First-principles data

crystal & space group & method & remark & relative total energy (Pnnm phase taken as zero) [meV atom⁻¹] \\
\hline
CaCl2 & P42/mnm & PET-OMAD-S (machine-learned potential) & - & 0.090 \\
Pt2B & P63/mmc & HSE06 hybrid DFT & doubtful: it includes the strain energy of another functional's geometry & 101.2 \\